Calculated properties

RbTlCdSe₂ (C2/m)
functional: r²SCAN+rVV10
field gradient Vzz (Cd): -3.70 ×10²¹ V/m²
field gradient's asymmetry (Cd): 0.86

Ba2SrZn2 (Cmmm)
functional: r²SCAN
field gradient Vzz (Ba): 1.61 ×10²¹ V/m²
field gradient's asymmetry (Ba): 0.23
quadrupole coupling size (Ba): 9.18 MHz
highest NQR line (Ba): 4.63 MHz
field gradient Vzz (Sr): -1.42 ×10²¹ V/m²
field gradient's asymmetry (Sr): 0.07

ZrIn (P4/mmm)
functional: r²SCAN
field gradient Vzz (Zr): 5.28 ×10²¹ V/m²
field gradient's asymmetry (Zr): 0.00
quadrupole coupling size (Zr): 22.5 MHz
highest NQR line (Zr): 6.75 MHz
field gradient Vzz (In): -14.9 ×10²¹ V/m²
field gradient's asymmetry (In): 0.00

YMgPt₂Ga₄ (Amm2)
functional: r²SCAN
field gradient Vzz (Y): 8.88 ×10²¹ V/m²
field gradient's asymmetry (Y): 0.94
field gradient Vzz (Mg): -1.35 ×10²¹ V/m²
field gradient's asymmetry (Mg): 0.95
quadrupole coupling size (Mg): 6.50 MHz
highest NQR line (Mg): 1.73 MHz

Y₂FeNi₃P₄ (P4̄m2)
functional: r²SCAN
field gradient Vzz (Y): 0.61 ×10²¹ V/m²
field gradient's asymmetry (Y): 0.37
field gradient Vzz (Fe): 0.23 ×10²¹ V/m²
field gradient's asymmetry (Fe): 0.62

Ba₂ZrOSe₃ (Immm)
functional: r²SCAN+rVV10
field gradient Vzz (Ba): 5.70 ×10²¹ V/m²
field gradient's asymmetry (Ba): 0.05
quadrupole coupling size (Ba): 32.5 MHz
highest NQR line (Ba): 16.3 MHz
field gradient Vzz (Zr): -22.2 ×10²¹ V/m²
field gradient's asymmetry (Zr): 0.02

RbLiUSe₃ (Cmcm)
functional: r²SCAN+rVV10
field gradient Vzz (Rb): 1.50 ×10²¹ V/m²
field gradient's asymmetry (Rb): 0.07
quadrupole coupling size (Rb): 4.86 MHz
highest NQR line (Rb): 2.43 MHz
field gradient Vzz (Li): 0.045 ×10²¹ V/m²
field gradient's asymmetry (Li): 0.96

Sc₁₂ZnAl₃ (P4/mmm)
functional: r²SCAN
field gradient Vzz (Zn): 0.27 ×10²¹ V/m²
field gradient's asymmetry (Zn): 0.00
quadrupole coupling size (Zn): 0.794 MHz
highest NQR line (Zn): 0.238 MHz

SmMgTl (P6̄2m)
functional: r²SCAN
field gradient Vzz (Mg): -0.35 ×10²¹ V/m²
field gradient's asymmetry (Mg): 0.50
quadrupole coupling size (Mg): 1.70 MHz
highest NQR line (Mg): 0.489 MHz

Ti₂RhPd (P4/mmm)
functional: r²SCAN
field gradient Vzz (Pd): 2.92 ×10²¹ V/m²
field gradient's asymmetry (Pd): 0.00
quadrupole coupling size (Pd): 46.5 MHz
highest NQR line (Pd): 14.0 MHz

LaOsGeSi (P2₁/m)
functional: r²SCAN
field gradient Vzz (La): -3.83 ×10²¹ V/m²
field gradient's asymmetry (La): 0.98
quadrupole coupling size (La): 19.1 MHz
highest NQR line (La): 3.66 MHz
field gradient Vzz (Ge): -9.90 ×10²¹ V/m²
field gradient's asymmetry (Ge): 0.98

ZnSnVF₆ (P3̄1c)
functional: r²SCAN+U
field gradient Vzz (V): 0.68 ×10²¹ V/m²
field gradient's asymmetry (V): 0.00
quadrupole coupling size (V): 0.853 MHz
highest NQR line (V): 0.183 MHz
field gradient Vzz (F): -6.20 ×10²¹ V/m²
field gradient's asymmetry (F): 0.36

CsTlGeS₃ (P1̄)
functional: r²SCAN+rVV10
field gradient Vzz (Cs): 4.47 ×10²¹ V/m²
field gradient's asymmetry (Cs): 0.02
quadrupole coupling size (Cs): 0.370 MHz
highest NQR line (Cs): 0.079 MHz
field gradient Vzz (Tl): -13.3 ×10²¹ V/m²
field gradient's asymmetry (Tl): 0.30

LiTlZnSe₂ (C2/m)
functional: r²SCAN
field gradient Vzz (Li): 0.028 ×10²¹ V/m²
field gradient's asymmetry (Li): 0.54
quadrupole coupling size (Li): 0.027 MHz
highest NQR line (Li): 0.014 MHz
field gradient Vzz (Tl): 5.90 ×10²¹ V/m²
field gradient's asymmetry (Tl): 0.68

Sc₃HfTi₂N₆ (C2/m)
functional: r²SCAN
field gradient Vzz (Hf): 0.70 ×10²¹ V/m²
field gradient's asymmetry (Hf): 0.64
quadrupole coupling size (Hf): 57.4 MHz
highest NQR line (Hf): 11.8 MHz
field gradient Vzz (Ti): -0.50 ×10²¹ V/m²
field gradient's asymmetry (Ti): 0.23

ZrTiB₄ (Immm)
functional: r²SCAN
field gradient Vzz (Zr): 3.50 ×10²¹ V/m²
field gradient's asymmetry (Zr): 0.33
quadrupole coupling size (Zr): 14.9 MHz
highest NQR line (Zr): 4.38 MHz
field gradient Vzz (Ti): 2.63 ×10²¹ V/m²
field gradient's asymmetry (Ti): 0.02

Rh2TaGe (Cmcm)
functional: r²SCAN
field gradient Vzz (Ge): -5.13 ×10²¹ V/m²
field gradient's asymmetry (Ge): 0.54
quadrupole coupling size (Ge): 24.3 MHz
highest NQR line (Ge): 3.95 MHz

NH4In(C2O4)2·2H2O (P6222)
functional: r²SCAN+rVV10
field gradient Vzz (N): -0.27 ×10²¹ V/m²
field gradient's asymmetry (N): 0.26
quadrupole coupling size (N): 0.132 MHz
highest NQR line (N): 0.108 MHz
field gradient Vzz (In): -5.25 ×10²¹ V/m²
field gradient's asymmetry (In): 0.49

YSc₃Au₂ (Pmc2₁)
functional: r²SCAN
field gradient Vzz (Y): -2.09 ×10²¹ V/m²
field gradient's asymmetry (Y): 0.67

WNi₉Si₂ (P4/mmm)
functional: r²SCAN
field gradient Vzz (W): 11.3 ×10²¹ V/m²
field gradient's asymmetry (W): 0.00
field gradient Vzz (Si): 0.27 ×10²¹ V/m²
field gradient's asymmetry (Si): 0.00

vanadium(II) sulfide (Cmcm)
functional: r²SCAN
field gradient Vzz (V): -1.24 ×10²¹ V/m²
field gradient's asymmetry (V): 0.22
quadrupole coupling size (V): 1.55 MHz
highest NQR line (V): 0.331 MHz
field gradient Vzz (S): 0.71 ×10²¹ V/m²
field gradient's asymmetry (S): 0.70

FrMnP (P4/nmm)
functional: r²SCAN+rVV10
field gradient Vzz (Fr): 6.15 ×10²¹ V/m²
field gradient's asymmetry (Fr): 0.00
field gradient Vzz (Mn): 3.20 ×10²¹ V/m²
field gradient's asymmetry (Mn): 0.00
quadrupole coupling size (Mn): 25.5 MHz
highest NQR line (Mn): 7.66 MHz

C₁₄H₂₈CoNa₂O₂₀ (P1̄)
functional: r²SCAN+U+rVV10
field gradient Vzz (Na): -0.66 ×10²¹ V/m²
field gradient's asymmetry (Na): 0.13
quadrupole coupling size (Na): 1.66 MHz
highest NQR line (Na): 0.830 MHz
field gradient Vzz (Co): 10.2 ×10²¹ V/m²
field gradient's asymmetry (Co): 0.81

Y₂CoSi (Amm2)
functional: r²SCAN
field gradient Vzz (Co): 5.90 ×10²¹ V/m²
field gradient's asymmetry (Co): 0.35
quadrupole coupling size (Co): 59.9 MHz
highest NQR line (Co): 12.7 MHz
field gradient Vzz (Si): 0.39 ×10²¹ V/m²
field gradient's asymmetry (Si): 0.68